First-principles data

r²SCAN with HSE06 band edges gives a zirconium contact on beryllium telluride (110) (remark: this method failed a lab check: a barrier's change between two contacts on one III–V crystal; this method failed a lab check: a barrier's change between two nitrides or other such compounds on Si or Ge) an n-type Schottky barrier height of 1.29 eV and a p-type Schottky barrier height of 1.12 eV.

r²SCAN+rVV10 with HSE06 band edges predicts that rhombohedral magnesium titanate (10$\bar{1}$4) covered by orthorhombic yttrium orthoaluminate (100) has a ΔE$_{v}$ (film relative to the substrate) of 0.585 eV and a ΔE$_{c}$ (film relative to the substrate) of 2.67 eV.

r²SCAN+rVV10 gives hexagonal Zr$_{3}$Al$_{3}$C$_{5}$(0001)/orthorhombic germanium selenide (100) a minimum interfacial distance of 2.52 Å and an interfacial dipole of -0.956 eV.

r²SCAN+rVV10 with HSE06 band edges gives Fd-3m LaRu2(110) on F-43m SiGe(110) (remark: this method failed a lab check: a barrier's change between two metals on one substrate) an n-type Schottky barrier height of 0.857 eV and a p-type Schottky barrier height of 0.151 eV.

r²SCAN+rVV10 gives NiLuBC (space group P4/nmm) a formation energy of -0.66 eV per atom.

r²SCAN+rVV10 predicts that fcc aluminum(111)/orthorhombic ruthenium diantimonide (101), coincidence cell 2 has a minimum interfacial distance of 2.48 Å and an interfacial dipole of -0.692 eV.

r²SCAN+rVV10 with HSE06 band edges predicts that the tetragonal tungsten disilicide (001)/thortveitite-type indium disilicate (010) contact (remark: this method failed a lab check: a barrier's change between two metals on one substrate) has an n-type Schottky barrier height of 0.352 eV and a p-type Schottky barrier height of 4.43 eV.

r²SCAN+rVV10 gives I4/mmm In(101) on Fm-3m Ac(100) a work of interfacial separation of 1.68 J m⁻², a minimum interfacial distance of 3.39 Å and a V$_{CPD}$ of 1.39 eV.